PBEsol predicts that orthorhombic YRhZn₂Cd₂ (Imm2, No. 44) (remark: doubtful: the cell and its end members may not have kept one structure) has an enthalpy of mixing ΔH_mix from the F4̄3m end members YRhZn₄ and YRhCd₄ of 39.60 meV/atom.